Calculated properties

crystal  space group  case  method  remark  result
reaction Ti(N(CH3)2)(NH3)(Cp)* → Ti(N(CH3)2)(Cp)* + NH3* on N/Ti-terminated TiN(100)  -  -  harmonic transition-state theory on r²SCAN+rVV10//rev-vdW-DF2  the same calculation in rev-vdW-DF2 missed its lab check on barriers  log₁₀ of the forward rate constant kf (s⁻¹) at 200 °C 12.8; log₁₀ of the forward rate constant kf (s⁻¹) at 300 °C 12.8; log₁₀ of the forward rate constant kf (s⁻¹) at 400 °C 12.8; log10 of the reverse rate constant in s⁻¹ at 300 °C, per site at unit coverages 8.6
amorphous Al2O3 film on amorphous InGa3Zn2O8  -  O atom (bonded to 2 Al at 1.77 to 1.78 Å and 1 Ga at 1.83 Å; 2.4 Å from the defect's centre; 0.2 Å into the amorphous Al2O3 from the interface) at an O vacancy (charge 0; 1.9 Å into the amorphous Al2O3 from the interface) in a stack  HSE06 ΔSCF  atoms' shifts narrowly missed their lab check; one small model of the interface  EB − ⟨EB⟩ for O 1s (average taken inside the amorphous Al2O3 without the defect) 0.01 eV
a-InGaZnO (In:Ga:Zn = 1:1:4)  -  nearest metal to an H on metal at an O vacancy holding one H (charge -1; with two electrons trapped on metals)  HSE06 ΔSCF on r²SCAN geometries  not checked against measurements; a learned potential made the glass; most sites may ionize in a larger cell; some sites include a lasting rearrangement of the glass; most sites are probably less stable than at charge +1  1σ spread of the Ga 2p core-level binding-energy shift over 5 sites where that atom is Ga 0.24 eV; 1σ spread of the Zn 2p core-level binding-energy shift over 16 sites where that atom is Zn 0.28 eV
interstitial O near the interface of orthorhombic Hf0.5Zr0.5O2(100) on amorphous Al2O3  -  0.6 Å into the orthorhombic Hf0.5Zr0.5O2 from interface 1, bonded to 1 Al + 1 Hf + 1 O + 1 Zr at charge +2, bonded to 1 Al + 1 Hf + 1 Zr at charge -2  DFT (r2SCAN)  one site in one model; a metastable level in HSE06; the defect moves or rebonds away from this site; the same calculation in HSE06 missed its lab check  position of the +2/+1 level above the valence-band top of orthorhombic Hf0.5Zr0.5O2 0.58 eV; position of the 0/-1 level above the valence-band top of orthorhombic Hf0.5Zr0.5O2 1.75 eV; position of the -1/-2 level above the valence-band top of orthorhombic Hf0.5Zr0.5O2 1.43 eV
tetragonal magnesium fluoride  -  Ni interstitial defect  G0W0@r²SCAN + r²SCAN relaxation energies  a lower state may be missing; less sure for a partly filled d or f shell; a charge may not be stable; the host's gap may be too narrow; not converged with the cell's size; not checked against measurements  E(1-/2-) - E_VBM 12.08 eV
Pt adatom on freestanding pristine 1H-MoS2 monolayer, biaxially stretched by 6%  -  -  RPBE on r²SCAN+rVV10 geometries  not checked against measurements; assumes that the spin changes freely  energy barrier for passing through the monolayer from the landing site 1.58 eV
gas-phase dissociative ionization e⁻ + S(OiPr)2 → S(OiPr) + OiPr⁺ (rearranged) + 2 e⁻  -  -  CCSD(T)//ωB97X-D3(BJ)  not checked against measurements  thermodynamic threshold (T = 0 K) 8.50 eV
cluster of 6 Ag atoms on Mo(110) precovered with 0.5 ML of O at threefold sites in a (2×1) pattern  -  lowest-energy isomer identified, without surface reaction  r²SCAN+rVV10  this method missed its lab check; a larger cell may hold a lower, longer shape; rests on an intact structure that is metastable against reacting with the surface; the flat form isn't level  energy to split into supported clusters of 4 and 2 atoms -0.01 eV
Si0.5Ge0.5(100)-(2×1) with one H per dimer atom, after adsorption of 3.3 HCl per nm²  -  reaction HCl(g) → HCl(surface, split or whole), simulation cell with a 1.23 nm² cross-section parallel to the surface  RPA@PBEsol//r²SCAN+rVV10  r2SCAN+rVV10 missed its lab check on metals; a rebuilt layer, which a real surface needn't reach; one random arrangement of the alloy  mean ΔE_rxn from zero up to this coverage -0.78 eV
third first-order saddle point for OH⁻-induced rupture of the Si-Si bond in a Si(SiH3)(OH)2-SiH3 cluster representing silicon, in aqueous solution  -  no further explicit waters, etchant at 1 mol/L, associative path; at this point: H transfer  B3LYP-D4/C-PCM  -  r(Si–Si_leaving) 4.110 Å; absolute value of the imaginary frequency 1133 cm⁻¹
ferroelectric lithium niobate  R3c  Y dopant on a Nb site  hybrid DFT (HSE06)  this charge state isn't settled  d_min(Y–O), q = 0 2.14 Å; off-center distance of the Y dopant, charge state 0 0.01 Å
freestanding ZnO thin film with (0001) orientation and 7 cation layers derived from the wurtzite structure (P63mc)  -  2×2 slab, positive and negative faces covered with OH⁻ and H⁺, respectively, at 2 per 36 Å² each  LDA on r²SCAN+rVV10 geometries  not checked against measurements; sensitive to the arrangement of H  electron potential energy in vacuum outside the positive polar surface minus that outside the negative one -0.38 eV
amorphous SiO2 with 2.1 OSiMe3 and 2.1 OH per nm²  -  surface O atom (bonded to Si; accepting an H bond from O; 3.5 Å below the adsorbate-free surface's top heavy atom) beside reacted 1,3-dimethylimidazol-2-ylidene (turned into C5H9N2 (with H from the slab, with no bond to the surface)), coverage 0.69 per nm²  HSE06 ΔSCF on r²SCAN+rVV10 geometries  its lab check passed, but had no case like this; one small patch, and a learned potential made the glass; the surface is metastable, as it has a lower form; other products may be lower  binding energy Eb of the oxygen 1s level with respect to the vacuum level of the surface without adsorbates (calibrated to one measured line) 534.66 eV; O 1s core-level shift with respect to the substrate line -2.88 eV
interstitial-type O defect near the boundary of non-crystalline HfO2 on non-crystalline In2O3  -  in amorphous HfO2, 0.3 Å away from interface 2, relaxed coordination 1 × Hf + 2 × O in charge state +2 and 3 × Hf in charge state -2  hybrid DFT (HSE06)  one site in one model  total spin magnetic moment (q = 0) 0.00 Bohr magnetons; shortest interatomic distance from the O atom to a bonded neighbor, O, charge state 0 1.435 Å; IAO-based partial atomic charge on O at total charge 0 -0.43 e
polar orthorhombic (Pca21) Hf0.5Zr0.5O2 with S on 1.56% of the anion sites  -  stress-free, one quasi-random Hf16Zr16O63S cell, single domain, axis 1 the long one and 3 along the polarization as counted from fluorite  DFT (r2SCAN)  not checked against measurements  piezoelectric coefficient e33 -1.45 C/m²; piezoelectric coefficient e31 -1.87 C/m²; piezoelectric coefficient e32 -1.70 C/m²; piezoelectric coefficient e15 -0.30 C/m²; piezoelectric coefficient e24 0.71 C/m²
underdense amorphous InGaZnO4 of density 5.24 g/cm³  -  Ga atom (bonded to 4 O; 3.50 Å from the defect) at an O vacancy with one H 3.9 Å away (charge -1; as H on metal; the missing O was bonded to 2 In and 1 Ga; the metals nearest to the vacant site are In at 1.6 Å, In at 2.0 Å, In at 2.9 Å, In at 3.5 Å and Ga at 3.5 Å)  LAK on r²SCAN geometries  such values missed their lab check; a learned potential made the glass; metals trap two of the electrons, and in HSE06 such forms are almost never as stable as charge +1  ⁷¹Ga quadrupolar coupling constant C_Q -16.2 MHz